Compound	Symmetry	Case	Theory	Remark	Ionization potential [eV]	measured
K4W2OCl10	I4/mmm	(114) surface, ending in OCl2 (out of OCl4) over Cl, from the bulk band edges	r2SCAN+U+rVV10	-	5.96	-
gamma-copper molybdate	-	(01$\bar{1}$) face, top layer 3 O, then 3 Mo, from the bulk band edges	HSE06 hybrid DFT	-	8.75	-
sphalerite-type cadmium selenide	-	(100) face, top layer a half-occupied layer of Cd, then Se, from the bulk band edges	r2SCAN+rVV10	-	5.67	CdSe (phase not stated): ionisation energy 6.62 eV (photothreshold)
BiTe$_2$Br$_4$	P$\bar{1}$	(010) face, top layer Br, then BiBr, from the bulk band edges	r2SCAN+rVV10	-	6.76	-
Nb$_{13}$LiO$_{33}$	C2/m	(100) face, top layer a half-occupied layer of O, then Nb, O, a half-occupied layer of O, NbO, O, a half-occupied layer of O and NbO$_2$, from the bulk band edges	r2SCAN meta-GGA	-	6.26	-
MgBaSi	Pnma	(101) face, top layer Ba, then BaSi, from the bulk band edges	HSE06 hybrid DFT	-	2.23	-
RuSbAs	Pmn2$_1$	(010) face, top layer Sb, then Ru, from the bulk band edges	r2SCAN meta-GGA	-	5.03	-
lanthanum zirconate (La$_2$Zr$_2$O$_7$)	Cmc2$_1$	(100) face, top layer La$_2$Zr$_2$O$_7$, then La$_2$Zr$_2$O$_7$, from the bulk band edges	HSE06 hybrid DFT	-	6.07	-
GaMnSm$_3$S$_7$	P6$_3$	(11$\bar{2}$0) face, top layer Sm, then SmS$_2$, from the bulk band edges	HSE06 hybrid DFT	4f levels left out	4.62	-
SiC	P63mc	(10-10) surface, ending in SiC (out of Si5C5) over Si4C4 (out of Si5C5) and Si6C6, from the bulk band edges	r2SCAN meta-GGA	-	5.88	SiC (cubic, F-43m): ionisation energy 7 eV (photoemission threshold)
strontium trisulfide (SrS$_3$)	P$\bar{4}$2$_1$m	(100) face, top layer S, then SrS, from the bulk band edges	HSE06 hybrid DFT	-	6.28	-
MgNi2O4	I41/a	(110) surface, ending in Mg over O, from the bulk band edges	HSE06 hybrid DFT	-	5.45	-
zinc germanium nitride (ZnGeN$_2$)	P2$_1$/c	(210) face, top layer N, then GeN (out of ZnGeN$_2$), Zn (out of ZnGe), Ge (out of ZnGe), ZnN (out of ZnGeN$_2$) and N, from the bulk band edges	r2SCAN meta-GGA	-	6.94	-
Al$_2$GaCu$_3$Se$_6$	C2	(001) face, top layer CuAlSe$_2$, then CuGaSe$_2$, CuAlSe$_2$ and CuAlSe$_2$, from the bulk band edges	HSE06 hybrid DFT	-	5.86	-
FeIn(AsO4)2	I-4m2, #119	(110) face, outermost layer 2 O, subsurface InAs, from the bulk band edges	r2SCAN+U	-	8.28	-
PdSrF$_4$	I4/mcm	(101) face, top layer F, then Sr, from the bulk band edges	HSE06 hybrid DFT	-	6.13	-
Cd$_2$MgSe$_3$	Imm2	(100) face, top layer Cd2MgSe3, then Cd2MgSe3, from the bulk band edges	r2SCAN+rVV10	-	6.20	-
RbGd2CuS4	Cmcm	(130) surface, ending in half a plane of Cu over Rb, from the bulk band edges	HSE06 hybrid DFT	-	4.79	-
NdSBr	P2$_1$/c	(010) face, top layer S, then Br, from the bulk band edges	r2SCAN+rVV10	4f levels left out	6.86	-
PbP$_7$	P2$_1$/c	(100) face, top layer P, then P and Pb, from the bulk band edges	r2SCAN meta-GGA	-	5.42	-
Ca3Cu2O4Br2	I4/mmm	(001) surface, ending in Br over Ca, from the bulk band edges	HSE06 hybrid DFT	-	7.07	-
CoK$_6$S$_4$	P6$_3$mc	(11$\bar{2}$0) face, top layer K, then KS, from the bulk band edges	r2SCAN+rVV10	-	2.15	-
SnPbTe$_2$	P4/mmm	(100) face, top layer a half-occupied layer of SnTe, then PbTe, from the bulk band edges	r2SCAN+rVV10	-	4.15	-
luzonite-type InGa3P4	P-43m	(210) surface, ending in P over 2 Ga, from the bulk band edges	r2SCAN meta-GGA	-	5.19	-